First-principles data

Q: What does DFT-LDA give for rhombohedral ZnCaAsH(11$\bar{2}$0) [R$\bar{3}$m] (d$_{slab}$ = 10.2 Å)?
A: The electron affinity is 3.3 eV.

Task: estimate the r2SCAN meta-GGA result for the (11-20) surface of TlCrVI6 [P312] (3.5 Å film) (remark: doubtful: a label or description may not fit the structure that was computed).
Answer: electron affinity 4.4 eV